Computed values

Rh14SiGe [Fmm2] | AM05 (remark: doubtful: it includes the strain energy of another functional's geometry) | energy of mixing ΔE_mix (reference states: Rh₇Ge and Rh₇Si, both in space group Pmm2) -0.323 meV atom⁻¹